Computed values

compound & symmetry & system & method & strain-induced change in total energy [meV/atom] & σ (uniaxial, tension positive) [GPa] \\
\hline
AlIn$_{3}$N$_{4}$ & Pm, no. 6 & +2% [100] uniaxial strain & DFT-PBEsol & 3.732 & 4.401 \\